Calculated properties

## Cd3SSeTe in P3m1, No. 156, +3% biaxial strain in the (0001) plane
DFT (PBEsol) results
remark: doubtful: the gap is so narrow that the bands may be crossed or inverted
calculated smallest direct gap: 0.109 eV

## O3SnZn in R32, No. 155, +2% biaxial strain in the (0001) plane
PBEsol+D3 results
energy relative to the unstrained cell: 9.107 meV/atom
mean in-plane stress, positive in tension: 6.316 GPa